Calculated properties

According to r2SCAN, an extra Ba atom in porous organosilicate glass (SiCOH) with two methyl groups to three Si (charge 0, mean over cells' lowest sites) (remark: this method missed its lab check; the glass is a bond-switching model) has a d_min(Ba–X), X = any neighbouring atom of 2.38 Å.